Within r2SCAN+rVV10, Cs₂Yb₂AsP (space group P4mm, #99) is found to have an occupied As 4s band centre relative to EF of -10.61 eV, an As 4p orbital occupancy per atom of 4.2, an occupied As 4p band centre relative to EF of -2.52 eV, a P 3p orbital occupancy per atom of 4.2 and an occupied P 3p band centre relative to EF of -2.62 eV. BaMgAu2 (space group R-3m) was studied in r2SCAN, where its small-sphere absorption in water over the 400–700 nm range equals 32 μm²/μm³ and its small-sphere absorption in water over the 700–1350 nm range equals 7.1 μm²/μm³. Mo₂NCl₈ (space group P2/c, #13) was studied in r2SCAN+U+rVV10, where its bulk modulus K equals 12 GPa. PmHTe (space group P-6m2, #187) was studied in r2SCAN, where its shortest Pm–H distance equals 2.37 angstrom and its shortest Pm–Te distance equals 3.21 angstrom. Within r2SCAN+U, Ti3TaO8 (space group P2) is found to have a mass density of 5.82 g/cm3. Within r2SCAN, the 121Sb Mössbauer parameters of BiScSbO₆ (space group P-31c, #163) is found to have a Sb isomer shift relative to InSb of 8.02 mm/s, a quadrupolar coupling constant at the Sb nucleus of -1.83 mm/s, a main component Vzz of the EFG tensor at Sb of 4.17 ×10²¹ V/m² and an EFG asymmetry (Sb) of 0.00. Within r2SCAN, YZn₂ (space group Fd-3m, #227) is found to have an optical dielectric constant (real part, 633 nm) of -11 and an imaginary permittivity ε″ at 633 nm of 13. Within HSE06, KCrHfS₄ (space group Pm, #6) is found to have a calculated Eg (direct) of 2.24 eV and a calculated E_gap with SO coupling of 2.20 eV. Within r2SCAN, GaSb₄F₁₃ (space group I-4, #82) is found to have a me* of 1.70 m₀. Cr₄Ni₁₅Zn (space group P4/mmm, #123) was studied in r2SCAN, where its plasma energy ħω_p equals 2.95 eV, its root-mean-square Fermi velocity equals 1.90 ×10⁵ m/s, its ρλ equals 13.9 ×10⁻¹⁶ Ω m², its smallest intraband plasma frequency equals 2.17 eV, its maximum Drude plasma frequency equals 3.27 eV and its product of resistivity and electron mean free path along the most favourable axis equals 11.2 ×10⁻¹⁶ Ω m². Within r2SCAN shifted to the HSE06 gap, PbBi₂Ta₂O₉ (space group Cmcm, #63) is found to have a refractive index in the long-wavelength limit of 2.32, an ε_inf of 5.37, an index of refraction n for 589 nm light of 2.39, a birefringence Δn at long wavelengths of 0.068, a double refraction for 589 nm light of 0.076 and a Vd of 24. YAgZn11 (space group C2/m) was studied in r2SCAN, where its elastic stiffness C46 equals 1.0 GPa. Li₂GeAs₂ (space group P2₁/c, #14) was studied in r2SCAN shifted to the HSE06 gap, where its refractive index in the long-wavelength limit equals 3.15, its ε_inf equals 9.94, its index of refraction n for 589 nm light equals 4.08, its birefringence Δn at long wavelengths equals 0.495, its double refraction for 589 nm light equals 0.960 and its direct absorption onset at α = 1 μm⁻¹ equals 1.68 eV. Within r2SCAN, SrZnIn (space group P6₃/mmc, #194) is found to have an interband imaginary permittivity ε″ at 3 eV of 9.2 and an interband imaginary permittivity ε″ at 5 eV of 4.0. Within r2SCAN, TiNi₄Rh (space group P6/mmm, #191) is found to have a density of states at the Fermi level of 0.88 per eV per atom. Within r2SCAN+rVV10, Ba4BiS2 (space group Cmcm) is found to have a Ba 5p orbital occupancy per atom of 6.0, an occupied Ba 5p band centre relative to EF of -14.35 eV, a Bi 6s orbital occupancy per atom of 1.8, an occupied Bi 6s band centre relative to EF of -10.20 eV, a Bi 6p orbital occupancy per atom of 4.9 and an occupied Bi 6p band centre relative to EF of -1.73 eV.